1. Ba2Pb2Sb2O (I4/mmm): DFT (r2SCAN) energy of formation -1.12 eV/atom
2. HfRh4Ag2Si (P4/mmm): rMS-RPBEl (remark: doubtful: it includes the strain energy of another functional's geometry) energy of formation -0.40 eV/atom
3. Sr4SnS5 (I4/m): DFT (PBEsol) energy of formation -1.85 eV/atom
4. Ba6Ni5Se15 (R32): DFT (r2SCAN) energy of formation -1.11 eV/atom
5. BiNS2F6 (Cmmm): DFT (LDA) (remark: doubtful: it relaxed to a cell whose proportions differ from the given one's by over 8%) energy of formation -1.38 eV/atom
6. Hf4ZrC4 (I4/m): PET-MAD-S 1.6 (machine-learned potential) energy of formation -1.04 eV/atom
7. BaZnIn6 (P4/mmm): r2SCAN+SOC (remark: doubtful: it includes the strain energy of another functional's geometry) energy of formation -0.32 eV/atom
8. ordered ScTe0.5Se0.5 (R3m), R3m ordering, 55% unlike pairs: DFT (PBEsol) energy of formation -1.43 eV/atom
9. Pb3CdSnS5 (R3m): DFT (PBEsol) energy of formation -0.52 eV/atom
10. Ba2PtPdGe4 (Amm2): MS-B86bl (remark: doubtful: it includes the strain energy of another functional's geometry) energy of formation -0.72 eV/atom
11. Ba3CaTe2Se2 (Ima2): DFT (PBEsol) energy of formation -1.86 eV/atom
12. RhNi3Pd2 (P4/mmm): MACE-MPA-0 (machine-learned potential) energy of formation 0.03 eV/atom
13. TiCrNi6 (Pmm2): hybrid DFT (HSE06) (remark: doubtful: it includes the strain energy of another functional's geometry) energy of formation -0.10 eV/atom
14. CaLaGdCu6 (P6/mmm): DFT (r2SCAN) energy of formation -0.14 eV/atom
15. SrNiF4 (Cmcm): WC (remark: doubtful: it includes the strain energy of another functional's geometry) energy of formation -2.83 eV/atom
16. Rb2Sb2SSe3 (P1): DFT (r2SCAN) energy of formation -0.83 eV/atom
17. PbBi2S4 (R-3m): DFT (r2SCAN) (remark: doubtful: it includes the strain energy of another functional's geometry) energy of formation -0.49 eV/atom
18. Hf3Zr3Ge2Si (P-62m): PET-OMat-S (machine-learned potential) energy of formation -0.63 eV/atom
19. Ca2ScCu4Ge3 (P-4m2): DFT (r2SCAN) energy of formation -0.42 eV/atom
20. Ta7Ni (Im-3m): hybrid DFT (HSE06) energy of formation 0.06 eV/atom
21. Cu2ZnBr2I2 (P1): PET-MAD-S 1.6 (machine-learned potential) energy of formation -0.64 eV/atom
22. ZrTiSn2Se2 (P4mm): DFT (PBEsol) energy of formation -0.75 eV/atom
23. Ti2ZrRuN4 (P-6m2): PET-OMat-S (machine-learned potential) energy of formation -0.90 eV/atom
24. Au2Si (Fm-3m): OFR2 energy of formation 0.03 eV/atom
25. Rb2LaReN4 (I-4): MS-B86bl energy of formation -0.45 eV/atom
26. Rb4CuAgP2 (Cm): vdW-DF2 (remark: doubtful: it includes the strain energy of another functional's geometry) energy of formation -0.44 eV/atom
27. PdCu4In (F-43m): DFT (PBEsol) energy of formation -0.10 eV/atom
28. HfNbCoSi2 (C2/m): hybrid DFT (HSE06) energy of formation -0.72 eV/atom
29. Co2Pd2Fe (I4mm): hybrid DFT (HSE06) (remark: doubtful: it includes the strain energy of another functional's geometry) energy of formation -0.19 eV/atom
30. Mo2Zn2C (P63/mmc): DFT (r2SCAN) energy of formation 0.08 eV/atom
31. IrCo6Ti5 (Cmmm): DFT (PBEsol) energy of formation -0.42 eV/atom
32. NCl (Fm-3m): PET-OMat-S (machine-learned potential) (remark: doubtful: it includes the strain energy of another functional's geometry) energy of formation 2.25 eV/atom